Simulation summary

Formula, Case, Functional, A_iso(¹³C) [MHz], Axial component b of the carbon-13 hyperfine tensor (A∥ = a + 2b) [MHz], Spin density integrated over the atom's Voronoi cell [electrons], Site-projected net spin of s character (PAW sphere) [electrons], Integrated p spin density inside the atomic PAW sphere [electrons]
4H-SiC, "carbon–magnesium defect pair (CSi–MgSi), 4H polytype, charge -1, spin 1/2, on the quasi-cubic site of Si and the quasi-cubic site of Si, about C1 symmetry, nucleus: C with 1 C at 1.57 Å, 2 Si at 1.92 to 1.93 Å and 1 Mg at 2.26 Å, with the most spin", DFT-HSE06, 72.4, 58.2, 0.614, 0.021, 0.326